DFT results

r²SCAN+rVV10 gives AgScSe₂ (silver scandium selenide) (space group R3̄m, no. 166) a magnetic moment of 0.0 μ_B/atom. hybrid DFT (HSE06) predicts that Y₂WSiO₈ (space group I4̄, no. 82) has a magnetic moment of 0.0 μ_B/atom.